Computed values

Crystal, Case, Theory, Remark, Work function after adsorption [eV]
adsorbate-free W(110), "adsorbed product of the step OH* → O* + H* (earlier: OH is adsorbed alone), coverage 0.88 per nm²", r²SCAN on r²SCAN+rVV10 geometries, the product may have lower forms, 4.88